- cyclo[C(CH3)(NCH3)N(CH3)SiH]* on Ni(111): rev-vdW-DF2 (remark: some starts fell apart, so it may be short-lived) net charge of the adsorbed species by Bader analysis 0.04 e, adsorbate-induced work function change, one adsorbate per 0.85 nm² -1.46 eV, ω_max of the adsorbate (harmonic) 3004 cm⁻¹
- SF6 adsorbed on θ-TaN(0001), with a full layer of NH in the places of the next N, coverage 1.12 per nm², intact: r2SCAN+rVV10 (remark: an idealized termination; at best metastable, as a reacted form is lower in r2SCAN+rVV10) net charge of the adsorbed species by Bader partitioning -0.03 e, adsorbate-induced work-function shift, Δφ 0.02 eV
- Al(C2H5)3 adsorbed on Al/Sc-terminated Al3Sc(111) precovered with 2.5 (MeCp) per nm², surface cell area 2.03 nm²: rev-vdW-DF2 (remark: the surface itself rearranges; may include a further rebuilding of the surface) net charge of the adsorbed species by Bader analysis -0.03 e, ΔWF on adsorption 0.34 eV, ω_max of the adsorbate (harmonic) 2983 cm⁻¹
- SiHI2 on Si-terminated TaSi2(10-12) with a preadsorbed N(CH3)2 density of 3.9 × 10¹⁴ cm⁻², surface cell area 1.53 nm²: rev-vdW-DF2 (remark: the layer rearranges into a higher form than its reference, and a lower one may exist) net charge of the adsorbed species by Bader analysis -0.58 e, ΔWF on adsorption 0.60 eV, ω_max of the adsorbate (harmonic) 2058 cm⁻¹
- Hf(NMe2)4 adsorbed on GaAs(110), with one OH on each top Ga and one H on each top As, coverage 0.74 per nm², intact: r2SCAN+rVV10 (remark: the surface is metastable, as it has a lower form; at best metastable, as a reacted form is lower in r2SCAN+rVV10; a bond of the surface opens) net charge of the adsorbed species by Bader partitioning 0.17 e, adsorbate-induced shift of the vacuum level -0.64 eV
- CF3CHO on I-precovered Ir(111) (2.9 I/nm²), surface cell area 1.03 nm²: rev-vdW-DF2 net charge of the adsorbed species by Bader analysis -0.65 e, ΔWF on adsorption 0.46 eV, ω_max of the adsorbate (harmonic) 2834 cm⁻¹
- SiH2I adsorbed on Co/Si-terminated CoSi(100) precovered with 8.5 Cl per nm², 1.17 nm² cell: rev-vdW-DF2 (remark: the surface itself rearranges; the layer rearranges into a higher form than its reference, and a lower one may exist) net charge of the adsorbed species by Bader analysis 0.15 e, ΔWF on adsorption -0.03 eV, ω_max of the adsorbate (harmonic) 2190 cm⁻¹
- Zn(C2H5)2 adsorbed on Ru(0001) precovered with 9.8 O per nm², 1.02 nm² cell: rev-vdW-DF2 (remark: it may split as it lands) net charge of the adsorbed species by Bader analysis 0.31 e, ΔWF on adsorption -0.95 eV, ω_max of the adsorbate (harmonic) 3014 cm⁻¹
- RuO4 on Ru/Si-terminated RuSi(110) (CsCl type) with 12.3 H/nm² precoverage, surface cell area 0.97 nm²: rev-vdW-DF2 (remark: the surface itself rearranges; the layer rearranges into a higher form than its reference, and a lower one may exist; an adsorbed state may be short-lived) net charge of the adsorbed species by Bader analysis -3.88 e, ΔWF on adsorption 0.30 eV, ω_max of the adsorbate (harmonic) 629 cm⁻¹
- Zr(NMe2)4 adsorbed on aminated monoclinic HfO2(001), with 3.8 bridging NH2 and 3.8 bridging OH per nm², molecular adsorption, coverage 0.95 nm⁻²: r2SCAN+rVV10 (remark: partly dissociated, with a bond stretched by over 18%; the surface is metastable, as it has a lower form) net charge of the adsorbed species by Bader partitioning 0.00 e, adsorbate-induced shift of the vacuum level -0.03 eV
- CH3O adsorbed on Rh(111) precovered with 1.9 (Cp) per nm², 1.57 nm² cell: rev-vdW-DF2 net charge of the adsorbed species by Bader analysis -0.46 e, ΔWF on adsorption -0.19 eV, ω_max of the adsorbate (harmonic) 2974 cm⁻¹
- adsorbed SiH2CH3 on the Si-terminated (111) surface of C54-phase TiSi2 at a N(CH3)2 precoverage of 3.7 nm⁻², surface cell area 1.36 nm²: rev-vdW-DF2 net charge of the adsorbed species by Bader analysis -0.25 e, ΔWF on adsorption 0.04 eV, ω_max of the adsorbate (harmonic) 3040 cm⁻¹
- CH3CH2I adsorbed on Mo(110) precovered with 1.1 PhMe per nm², surface cell area 1.75 nm²: rev-vdW-DF2 net charge of the adsorbed species by Bader analysis -0.15 e, ΔWF on adsorption -0.33 eV, ω_max of the adsorbate (harmonic) 3035 cm⁻¹
- Ni(tmeda)Cl2 adsorbed on Ni/Si-terminated NiSi(111) precovered with 5.2 CH3 per nm², 1.54 nm² cell, tmeda: tetramethylethylenediamine: rev-vdW-DF2 net charge of the adsorbed species by Bader analysis -0.10 e, ΔWF on adsorption -1.48 eV, ω_max of the adsorbate (harmonic) 3087 cm⁻¹
- Al(CH3)3 adsorbed on Al-terminated γ-TiAl(110) precovered with 8.8 CH3 per nm², 1.37 nm² cell: rev-vdW-DF2 (remark: the surface itself rearranges; an adsorbed state may be short-lived; it may split as it lands; the layer has a lower arrangement that the search missed; the search may have missed a lower arrangement of the layer; may include a further rebuilding of the surface; the layer is metastable) net charge of the adsorbed species by Bader analysis -0.02 e, ΔWF on adsorption 0.25 eV, ω_max of the adsorbate (harmonic) 3005 cm⁻¹
- MoBr4 on Si-terminated tetragonal MoSi2(112) with 7.3 preadsorbed H atoms per nm², surface cell area 1.24 nm²: rev-vdW-DF2 (remark: the surface itself rearranges; the layer rearranges into a higher form than its reference, and a lower one may exist) net charge of the adsorbed species by Bader analysis -1.03 e, ΔWF on adsorption 0.21 eV, ω_max of the adsorbate (harmonic) 250 cm⁻¹
- CH4 on clean tetragonal SrTiO3(001) with an outermost TiO2 layer, molecular adsorption, coverage 0.83 nm⁻²: r2SCAN+rVV10 (remark: the real surface's reconstruction is left out) net charge of the adsorbed species by Bader partitioning 0.01 e, adsorbate-induced shift of the vacuum level -0.19 eV
- Co(iPr-dad)2 adsorbed on Si-terminated CoSi2(111) precovered with 4.0 CH3 per nm², 1.49 nm² cell, iPr-dad: 1,4-diisopropyl-1,4-diazabutadiene: rev-vdW-DF2 net charge of the adsorbed species by Bader analysis 0.21 e, ΔWF on adsorption -0.90 eV, ω_max of the adsorbate (harmonic) 3104 cm⁻¹
- N2 on the bare platinum (111) surface, molecular adsorption, coverage 0.94 nm⁻²: r2SCAN+rVV10 net charge of the adsorbed species by Bader partitioning -0.08 e, adsorbate-induced work-function shift, Δφ -0.21 eV
- aniline adsorbed on fluorinated wurtzite ZnO(0001), with 5.6 bridging F per nm², molecular adsorption, coverage 0.92 nm⁻²: r2SCAN+rVV10 (remark: the slab has an unscreened polarization field; a bond of the surface opens) net charge of the adsorbed species by Bader partitioning 0.23 e, adsorbate-induced shift of the vacuum level -0.67 eV
- Ni(dmap)2 adsorbed on Al/Ni-terminated NiAl(110) precovered with 4.9 Al(CH3) per nm², 1.64 nm² cell, dmap: 1-dimethylamino-2-propoxide: rev-vdW-DF2 (remark: the layer rearranges into a higher form than its reference, and a lower one may exist; an adsorbed state may be short-lived) net charge of the adsorbed species by Bader analysis -0.19 e, ΔWF on adsorption -0.48 eV, ω_max of the adsorbate (harmonic) 3072 cm⁻¹
- Si2H6 on Si-terminated tetragonal WSi2(112) with 16.9 preadsorbed F atoms per nm², surface cell area 1.24 nm²: rev-vdW-DF2 (remark: the surface itself rearranges; the layer rearranges into a lower form than its reference; the layer has a lower arrangement that the search missed; may include a further rebuilding of the surface) net charge of the adsorbed species by Bader analysis 0.05 e, ΔWF on adsorption -0.12 eV, ω_max of the adsorbate (harmonic) 2172 cm⁻¹
- Al(CH3)2Cl adsorbate on the aluminum-terminated (110) face of Al3Ti already covered by 17.1 additional aluminum atoms per square nanometer, surface cell area 1.4 nm²: rev-vdW-DF2 net charge of the adsorbed species by Bader analysis -0.27 e, ΔWF on adsorption 0.10 eV, ω_max of the adsorbate (harmonic) 2999 cm⁻¹
- TiBr4 on the fully Si–H terminated Si(111) surface, molecular adsorption, coverage 0.87 nm⁻²: r2SCAN+rVV10 net charge of the adsorbed species by Bader partitioning 0.00 e, adsorbate-induced shift of the vacuum level -0.03 eV